According to transition-state theory on r2SCAN+rVV10 (no better than guessing on published processes), the initial uptake of bis(cyclopentadienyl)dimethylhafnium with no inhibitor on Si(100)-(2×1), with one H on each dimer atom versus amorphous SiO2 with 4.1 OH per nm² (precursor at 10 Pa) (remark: this method missed its lab check on sticking probabilities; first steps on ideal surfaces, not a film's selectivity; one patch of a glass that a learned potential made; the slab has a lower form; this approach missed its lab check on selectivity) has a base-10 logarithm of the ratio of uptake rates on H-passivated Si versus SiO2 at 150 °C of -12.6, a base-10 logarithm of the ratio of uptake rates on H-passivated Si versus SiO2 at 250 °C of -11.3 and a base-10 logarithm of the ratio of uptake rates on H-passivated Si versus SiO2 at 350 °C of -10.2.